First-principles data

formula & space group & case & method & result \\
\hline
In2Pt8Ni5Fe & Fmmm, No. 69 & - & PBEsol+DMFT & maximum long-time d-shell magnetic moment in the paramagnetic phase 2.851 Bohr magnetons; largest instantaneous d-shell moment m_inst 3.008 Bohr magnetons \\
(101) RuBaP surface & P4/nmm, No. 129 & 14.9 Å film & PBEsol+DMFT & maximum long-time d-shell magnetic moment in the paramagnetic phase 0.139 Bohr magnetons; largest instantaneous d-shell moment m_inst 1.429 Bohr magnetons; ratio of the quasiparticle effective mass to the band mass 1.091 \\
Au5Cr & Cmmm, No. 65 & Fe_Cr center, 1 in 4 & PBEsol+DMFT & maximum long-time d-shell magnetic moment in the paramagnetic phase 4.473 Bohr magnetons; largest instantaneous d-shell moment m_inst 4.537 Bohr magnetons \\
Sr2Ni3 & P-3m1 & (10-10) surface, 10.5 Å film & PBEsol+DMFT & maximum long-time d-shell magnetic moment in the paramagnetic phase 0.324 Bohr magnetons; largest instantaneous d-shell moment m_inst 0.996 Bohr magnetons; ratio of the quasiparticle effective mass to the band mass 1.776 \\
Sn4Cu4Au3Pd & I4mm, No. 107 & - & PBEsol+DMFT & maximum long-time d-shell magnetic moment in the paramagnetic phase 0.017 Bohr magnetons; largest instantaneous d-shell moment m_inst 0.664 Bohr magnetons; ratio of the quasiparticle effective mass to the band mass 1.002 \\
Cu2Sb-type manganese aluminum germanide & P4/nmm, No. 129 & Mg_Al center, 1 in 8 & PBEsol+DMFT & maximum long-time d-shell magnetic moment in the paramagnetic phase 1.980 Bohr magnetons; largest instantaneous d-shell moment m_inst 2.591 Bohr magnetons \\
Rh2SrO6 & P-31m, No. 162 & Pt_Rh center, 1 in 6 & PBEsol+DMFT & maximum long-time d-shell magnetic moment in the paramagnetic phase 0.338 Bohr magnetons; largest instantaneous d-shell moment m_inst 1.488 Bohr magnetons \\
(010) CrTi2HfC4 surface & C2/m, No. 12 & 4.6 Å film & PBEsol+DMFT & maximum long-time d-shell magnetic moment in the paramagnetic phase 0.929 Bohr magnetons; largest instantaneous d-shell moment m_inst 2.026 Bohr magnetons; ratio of the quasiparticle effective mass to the band mass 1.201 \\
SnNi2Sb & Pmmn, No. 59 & - & PBEsol+DMFT & maximum long-time d-shell magnetic moment in the paramagnetic phase 0.055 Bohr magnetons; largest instantaneous d-shell moment m_inst 0.965 Bohr magnetons; ratio of the quasiparticle effective mass to the band mass 1.223 \\
Cu2CdO3 & P2/m, No. 10 & - & PBEsol+DMFT & maximum long-time d-shell magnetic moment in the paramagnetic phase 0.797 Bohr magnetons; largest instantaneous d-shell moment m_inst 0.923 Bohr magnetons \\
FeSrBaO4 & Cmcm, No. 63 & neutral F_i center, 28-atom cell & PBEsol+DMFT & maximum long-time d-shell magnetic moment in the paramagnetic phase 4.380 Bohr magnetons; largest instantaneous d-shell moment m_inst 4.449 Bohr magnetons \\
NiPtS4 & P2/m, No. 10 & - & PBEsol+DMFT & maximum long-time d-shell magnetic moment in the paramagnetic phase 0.118 Bohr magnetons; largest instantaneous d-shell moment m_inst 1.119 Bohr magnetons; ratio of the quasiparticle effective mass to the band mass 1.129 \\